Formula  System  Theory  Remark  Result
gaseous MnH(CO)5⁻  doublet, anion of: pentacarbonylhydridomanganese  ωB97X-D3(BJ)  -  lowest Hirshfeld spin population on one carbonyl ligand 0.01; highest Hirshfeld spin population on one carbonyl ligand 0.45
gaseous YH2(NH2)  name: amidodihydridoyttrium  binary-encounter-Bethe (BEB) theory on Hartree-Fock orbitals with an ωB97M-V threshold  not checked against measurements; Hartree-Fock's electronic state may differ from DFT's  electron-impact ionization rate coefficient (Maxwellian electrons, kT = 2 eV) 5.1e-16 m³/s; electron-impact ionization rate coefficient (Maxwellian electrons, kT = 3 eV) 3.4e-15 m³/s; electron-impact ionization rate coefficient (Maxwellian electrons, kT = 5 eV) 1.8e-14 m³/s; electron-impact ionization rate coefficient (Maxwellian electrons, kT = 10 eV) 7.6e-14 m³/s